DFT results

Within DFT (LDA), the (100) face of N₅Sc₃Y₂ (space group C2/m, monoclinic) (d_slab = 19.0 Å) is found to have an electron affinity of 2.59 eV.